We ran r2SCAN meta-GGA on P replacing Ga in luzonite Ga3AlAs4 (an ordered alloy) and found that its dNN(P–As) at q = 0 is 2.50 Å, its P off-site displacement, q = 0 is 0.01 Å, its dNN(P–As) at q = -1 is 2.37 Å and its P off-site displacement, q = -1 is 1.18 Å.